First-principles data

HSE06 run on cuprite Cu2O, Cl_O–Cl_O complex, lowest-energy structure taken separately for each charge (remark: not checked against measurements) finished: relaxation volume for q = +1, E_F at the VBM = 15.8 Å³, relaxation volume in charge state +1 with the Fermi level at the conduction band minimum = 19.6 Å³
DLPNO-CCSD(T)/CBS//B3LYP-D4 plus ωB97M-V/SMD solvation with no outer waters and a literature proton hydration energy run on reaction [Ag(C2H8N2)(H2O)2]⁺ ⇌ [Ag(C2H8N2)(OH)] + H2O + H⁺ in aqueous solution, ligand, in any protonation state: ethylenediamine (remark: the same calculation in ωB97M-V/SMD missed its lab check; the method's mean absolute error on like measurements is 4.4 log units) finished: −log K_a at 25 °C = 11.7
PBEsol run on orthorhombic PtSi (Pnma), MnP-type, b < a < c, (101)[010] shear, all other stress components relaxed (remark: in r2SCAN the structure is unstable, or nearly so, even before it's strained) finished: true shear stress τ at γ = 1.4% = 1.00 GPa, true shear stress τ at γ = 3.5% = 2.47 GPa, true shear stress τ at γ = 7% = 4.67 GPa, true shear stress τ at γ = 10.5% = 6.42 GPa, true shear stress τ at γ = 14% = 7.53 GPa, true shear stress τ at γ = 15.8% = 7.81 GPa
binary-encounter-Bethe (BEB) theory on Hartree-Fock orbitals with an ωB97M-V threshold run on gaseous Zr(SiH3)(NMe2)3, name: tris(dimethylamido)(silyl)zirconium (remark: not checked against measurements) finished: electron-impact total ionization cross section (TICS) at 70 eV = 31.7 Å², electron-impact total ionization cross section (TICS) at 100 eV = 30.7 Å², electron-impact total ionization cross section (TICS) at 200 eV = 24.2 Å², electron-impact total ionization cross section (TICS) at 500 eV = 14.1 Å², electron-impact total ionization cross section (TICS) at 1000 eV = 8.54 Å²
HSE06 run on cubic BN (F-43m), Fe_B center, charge -1, spin 2, about D2d symmetry, nucleus: B with 4 N at 1.56 to 1.57 Å, 3.61 Å from the atom with the most spin, mean of 6 alike finished: nuclear quadrupole coupling constant of ¹¹B = -0.17 MHz, spin density integrated over the atom's Voronoi cell = 0.000 electrons
HSE06 on r2SCAN+rVV10 geometries run on wz-AlN:Mg,Si with 8.33% Mg and 8.33% Si as percentages of all cation sites, (0001) film, biaxial strain ε = 0%, one Al40Mg4Si4N48 quasirandom cell, lowest-lying unconstrained +P to −P path found, 48 f.u. (remark: not checked against measurements) finished: polarization reversal barrier = 80.1 meV per formula unit
r2SCAN+rVV10 on rescaled r2SCAN geometries run on AuAl2 (Fm-3m), B trapped at a vacancy of Au, B next to 8 Al, including the vacancy's formation, B taken from α-rhombohedral B, removed Au referred to the pure element (remark: not checked against measurements) finished: E_sol (no ZPE) = 1.95 eV
G0W0@ωB97X-D3(BJ)//ωB97X-D3(BJ) run on gaseous Ni(EtCp), name: (ethylcyclopentadienyl)nickel (remark: not checked against measurements) finished: binding energy of occupied level 1, counted from the highest, with levels of like energy grouped = 6.6 eV, binding energy of occupied level 2, counted from the highest, with levels of like energy grouped = 7.0 eV, binding energy of occupied level 3, counted from the highest, with levels of like energy grouped = 7.4 eV, binding energy of occupied level 4, counted from the highest, with levels of like energy grouped = 7.5 eV, binding energy of occupied level 5, counted from the highest, with levels of like energy grouped = 7.8 eV, binding energy of occupied level 6, counted from the highest, with levels of like energy grouped = 8.3 eV
r2SCAN+rVV10 run on unpassivated MgO(100) surface, etch step SF4(g) → F (on 1 Mg) + SF3 (on 2 Mg and 1 O), with the surface's Mg-O parted (SF4 breaking its S-F bond), periodic slab with a lateral area of 1.41 nm² (remark: the saddle covers only a later part of the step; so low a frequency is only rough) finished: lower bound on the imaginary frequency of the transition state = 131 1/cm
r2SCAN run on non-crystalline In–Ga–Zn oxide with [In]:[Ga]:[Zn] = 3:1:1, O atom (bonded to 3 In and 1 Zn at 2.09 to 2.19 Å), quenched structure 6, no defects (remark: such values missed their lab check; a learned potential made the glass) finished: ¹⁷O QCC (C_Q) = -1.81 MHz, quadrupolar asymmetry = 0.46
HSE06 run on amorphous InGaZn4O7 with an amorphous HfO2 overlayer, O atom (bonded to 1 Al at 1.82 Å, 1 Ga at 1.89 Å and 1 In at 2.08 Å; bonded to the added Al; 3.3 Å into the amorphous InGaZn4O7 from the interface) at Al on Zn's site with added H (charge +2; 3.6 Å into the amorphous InGaZn4O7 from the interface) in a stack (remark: one small model of the interface) finished: ground-state intrinsic atomic orbital charge q_IAO of O = -0.86 e
HSE06 run on wurtzite GaN, V_N–Li_Ga complex, charge 0, spin 1/2, about Cs symmetry, nucleus: Ga with 4 N at 1.93 to 1.98 Å, 3.09 Å from the atom with the most spin, mean of 2 alike (remark: this charge is never the stable one; rough, as it's sensitive to the k-mesh; the isotropic part lacks core polarization) finished: principal value of A(⁶⁹Ga) closest to zero = 25.8 MHz, intermediate-magnitude principal value of the ⁶⁹Ga hyperfine tensor = 26.2 MHz, largest-magnitude principal value of the ⁶⁹Ga hyperfine tensor = 32.5 MHz
HSE06 on r2SCAN+rVV10 geometries run on wz-AlN:Mg,W with 25% Mg and 8.33% W as percentages of all cation sites, 0 GPa, one Al32Mg12W4N48 quasirandom supercell, lowest of the unconstrained ferroelectric switching paths found, 48 formula units (remark: not checked against measurements) finished: polarization reversal barrier = 79.8 meV per formula unit
HSE06 ΔSCF on r2SCAN+rVV10 geometries run on hydroxylated monoclinic HfO2(-111), with 2.3 terminal OH, 2.3 bridging OH and 2.3 H2O per nm², surface Hf atom (bonded to 6 O, and to O of the adsorbate; 2.0 Å below the adsorbate-free surface's top heavy atom) beside adsorbed atomic O, coverage 0.76 per nm² (remark: its lab check passed, but had no case like this; less sure for a transition metal in a compound) finished: Hf 4f7/2 relative binding energy (substrate line set to zero) = 0.08 eV
PBEsol run on grain-boundary diffusion of Nb along the Σ11 (113)[1-10] symmetric tilt boundary of fcc Ir (remark: the same calculation in r2SCAN missed its lab check) finished: Q along [1-10] (formation + migration) = 3.03 eV, Q along [33-2] (formation + migration) = 4.20 eV, activation energy in the easiest direction minus the bulk value = -1.70 eV, activation energy in the easiest direction minus the bulk value, plus the segregation energy = -1.81 eV
r2SCAN ΔSCF on r2SCAN+rVV10 geometries run on hydroxylated monoclinic ZrO2(001), with 7.5 bridging OH per nm², N atom (in C4H13HfN2O; bonded to 2 C and Hf; one of 2 alike) of the adsorbed product of the step O-Hf(NMe2)3* + H2O → O-Hf(NMe2)2(OH)* + HNMe2 (earlier: Hf(NMe2)4 binds at O-H and loses NMe2 as HNMe2), coverage 0.93 per nm² (remark: not checked against measurements; the product may have lower forms) finished: N 1s core-level shift with respect to N bound to 2 C and Hf in gas-phase Hf(NMe2)4 = -0.62 eV, initial-state N 1s CLS vs N bonded to 2 C and Hf in Hf(NMe2)4(g) = 0.24 eV, final-state contribution to the N 1s binding energy shift relative to N bonded to 2 C and Hf in gas-phase Hf(NMe2)4 = -0.86 eV
PBEsol run on isolated Ag adatom on siloxane-terminated α-quartz SiO2(0001) (remark: the same calculation in r2SCAN+rVV10 missed its lab check on metal adatoms; a lower site may have been missed) finished: adsorption energy relative to the free atom (negative = bound) = -0.041 eV
B3LYP-D4/C-PCM run on transition state 2 for oxidative attack of aqueous ClO⁻ on the Si-Ge bond of the SiGe model cluster SiH(OH)2-GeH3, 3 further explicit waters, etchant at 1 mol/L, multistep oxidation; at this point: Ge-O forms, Si-Ge breaks and O-Cl breaks finished: Si-Ge bond distance (bond to the leaving group) = 2.488 Å, absolute value of the imaginary frequency = 259 1/cm
PBE0-D3(BJ)//ωB97X-D3(BJ) run on gas-phase protolysis Cu(dmap)2 + HI → Cu(dmap)I + Hdmap, Hdmap: 1-dimethylamino-2-propanol, dmap: 1-dimethylamino-2-propoxide (remark: the same calculation in ωB97M-V missed its lab check on transition metals' reaction enthalpies) finished: enthalpy of reaction at 298 K = -41.6 kJ/mol
r2SCAN with half a core hole run on amorphous In-Ga-O with In:Ga = 2:1, O atom (neighbours Ga at 1.87 Å (which has 4 O), Ga at 1.91 Å (4 O), In at 2.33 Å (6 O), In at 2.37 Å (7 O); 3.96 Å from the defect) at an O vacancy (charge 0; the missing O was bonded to 3 In and 1 Ga; nearest metals In at 2.0 Å, In at 2.1 Å, In at 2.1 Å, Ga at 2.3 Å and Ga at 4.0 Å), smeared by 1 eV, energy axis anchored to the peak position measured for ZnO (remark: such values missed their lab check; a learned potential made the glass; it may ionize in a larger cell) finished: O K-edge absorption onset at a cross section of 0.25 Mb = 532.26 eV, O K-edge XAS centroid (528–548 eV) = 539.05 eV, energy position of peak 1 of 4 in the O K-edge X-ray absorption near-edge structure = 534.0 eV, energy position of oxygen K-edge XANES peak 2 of 4 = 536.8 eV, O K-edge absorption peak energy (3rd of 4 peaks) = 541.3 eV, 4th peak energy in O K-XANES (of 4 peaks) = 546.0 eV
PBEsol ΔSCF on r2SCAN geometries run on rutile O2Ti, Hg_Ti center, charge -2, atom: Ti with 6 O at 1.86 to 2.00 Å, 3.0 Å from the defect (remark: such values missed their lab check, which had only other elements) finished: binding-energy shift of the Ti 2p photoemission peak from its position in the defect-free material = -0.34 eV
r2SCAN with HSE06 band edges run on monoclinic B4C (Cm), Te_C center, Wyckoff 2a site, 6-fold coordinated by B, mean neighbour distance 1.74 Å (remark: such peaks were too low in GaN) finished: photoluminescence peak energy for radiative recombination of a valence-band hole with the defect in charge state 0 = 1.51 eV
r2SCAN run on cubic W (Pm-3n), solute Mo atoms (remark: this method missed its lab check on differences between solutes) finished: equilibrium activation enthalpy of vacancy-assisted diffusion, with its most stable site as the zero of energy = 6.69 eV
r2SCAN+rVV10 run on short-circuited Rh(111)/Hf0.5Zr0.5O2(111)/Rh(111) capacitor with the film in the ferroelectric Pca2_1 phase, 6 cation planes thick, ordered alloy, fcc Rh strained to fit the film, abrupt single-domain model, polarization counted from cubic fluorite, with 1/2 F added for each outermost cation at its top interface, at the top electrode (remark: this method missed its lab check; rough, as the potential in the film isn't linear; includes any change in the interface's bonding) finished: electron barrier with polarization pointing away from the electrode minus that with it pointing toward the electrode = -0.40 eV, effective screening length λ_eff = -0.049 Å
ωB97M(2) with measured sublimation enthalpies and rev-vdW-DF2's formation energy of the solid run on reaction MoH2Cp2(g) + 4 SiHCl3(g) → MoSi2(s) + 2 SiCl4(g) + 5 C2H2(g) + H2(g) + 4 HCl(g) (remark: the same calculation in ωB97M-V missed its lab check) finished: ΔH_298K for the reaction = 11.11 eV
PBEsol + non-self-consistent spin-orbit coupling on rescaled r2SCAN geometries run on trigonal NTa2 (P-3m1), free-standing (0001) nanofilm (thickness 1.96 nm), 12 atomic planes, Ta termination top and bottom, bulk-truncated d_12(Ta–N) = 1.26 Å, 300 K, I ∥ [1-100] (remark: not checked against measurements) finished: ballistic conductance per unit width at E − E_F = -0.2 eV = 15.5 G₀/nm, ballistic conductance per unit width at E − E_F = -0.1 eV = 15.2 G₀/nm, ballistic conductance per unit width at E − E_F = +0.1 eV = 13.9 G₀/nm, ballistic conductance per unit width at E − E_F = +0.2 eV = 14.2 G₀/nm
PBEsol on r2SCAN+rVV10 geometries run on free-standing HfO2 slab (parent phase: tetragonal P42/nmc, orientation: (101), cation layers: 6), indexed on a 3.6 × 3.6 × 5.2 Å cell, with 2 H2O taken up on each face, doped with 1 Si for Hf per 45 Å² cell, dopants in the middle layers (remark: not checked against measurements) finished: E_sol (α-cristobalite in, m-HfO2 out) = 0.768 eV per Si
HSE06-D3(BJ)//r2SCAN+rVV10 run on (100) silicon with a 2×1 dimer reconstruction and every dimer atom singly I-terminated, etch step (*Si)2(*SiI)SiI + MeOH(g) → (*Si)2(*SiI)Si(OCH3) + HI(g) (MeOH replacing I), periodic slab with a lateral area of 1.18 nm² (remark: r2SCAN+rVV10 missed its lab check on barriers; includes the strain of a crowded layer) finished: activation energy from the adsorbed state = 1.71 eV, E(TS) − E(separated reactants) = 1.46 eV, overall energy barrier (largest increase from any state to a subsequent one, including desorption) = 1.71 eV
ωB97X-D3(BJ) run on the transition state of the gas-phase ligand exchange Ir(cod)Cp + AlH3 → IrH(cod) + AlH2Cp, singlet path, step 1 of 2; cod: 1,5-cyclooctadiene finished: length of the Ir–C bond that is cleaved in the reaction = 2.16 Å, Mayer bond order of the Ir–C bond broken in the reaction = 1.69, length of the Al–H bond that is cleaved in the reaction = 1.60 Å, Mayer bond order of the Al–H bond broken in the reaction = 0.81, r_Ir–H (bond formed during the reaction) = 2.36 Å, Mayer bond order for the iridium–hydrogen bond established in the course of the reaction = 0.13
rev-vdW-DF2 run on (111) face of bare nickel, ordered monolayer of the phosphonic acid C7H9O3P (R-PO(OH)2 → RPO3H* + ½ H2, R = benzyl), Γ = 3.21 molecules nm⁻², 1/cell finished: average number of bonds formed with the substrate = 2 per molecule, avg. bond length, adsorbate O to substrate Ni = 1.99 Å
r2SCAN run on beta-Si3N4 (P63/m), vacancy of N next to interstitial H, on the N site with 3 Si neighbours at a mean 1.73 Å, net spin 0 μB at charge +2 and 1 μB at charge +1 (remark: one charge is never the lowest (negative U); this method missed its lab check) finished: (2+/+) charge transition level above the VBM = 1.61 eV, (2+/+) charge transition level below the CBM = 3.37 eV
optB88-vdW//rev-vdW-DF2 run on the reaction BH3* → BH2* + H* on Mo(321) precovered with 10.8 F per nm², 1.11 nm² cell (remark: the same calculation in rev-vdW-DF2 missed its lab check on clean surfaces' barriers) finished: reverse activation barrier from the separately adsorbed products = 0.23 eV, change in apparent activation energy relative to the clean surface, both measured from the gas phase = 1.44 eV